DFT results

When Ba3PdCrO6 (C2/c) is calculated with PBE+U, the largest spin moment on one atom is 3.660 μB.
We ran r2SCAN meta-GGA on CsFeGe₃O₈ (No. 5) and found that its largest spin moment on one atom is 4.050 μB.
We ran DFT (PBE) on VO2 (P21/c) (on the lattice of ZrO2) and found that its largest spin moment on one atom is 1.034 μB.
We ran HSE06 hybrid DFT on the ruthenium tungsten oxide RuWO₅ (No. 107) and found that its largest spin moment on one atom is 0.604 μB.
When V2Mn2O3F9 (P1) is calculated with PBE+U, the largest spin moment on one atom is 3.980 μB.
We ran DFT-LDA on MnP-type FeAs (Pnma) and found that its largest spin moment on one atom is 1.132 μB. In the lab, it shows an ordered moment of 0.51 μB (MnP type, for Fe, double-helix order).
We ran r2SCAN meta-GGA on the barium tungsten manganese oxide Ba₄WMn₃O₁₂ (No. 229) and found that its largest spin moment on one atom is 3.570 μB.
When EuAgAs (P63/mmc) is calculated with DFT (PBE), the largest spin moment on one atom is 6.594 μB.
When the manganese chromium oxide MnCr₄O₇ (No. 9) is calculated with r2SCAN meta-GGA, the largest spin moment on one atom is 4.370 μB.
We ran DFT (PBEsol) on the chromium iron oxide Cr₃FeO₆ (No. 146) (-3% (0001) biaxial strain) and found that its largest spin moment on one atom is 3.933 μB.
When SbFeNi₂O₆ (No. 146) (under biaxial strain of +2% in the (0001) plane, other dimensions fixed) is calculated with DFT (PBE), the largest spin moment on one atom is 1.519 μB and the mean in-plane stress, positive in tension is 7.950 GPa.
When the manganese rhodium oxide MnRh₂O₄ (No. 227) ([001]–[110] shear strain: +6.75%) is calculated with DFT (PBE) (remark: doubtful: differences from other cells or methods may come from unequal k-meshes, smearings or other settings), the largest spin moment on one atom is 3.764 μB.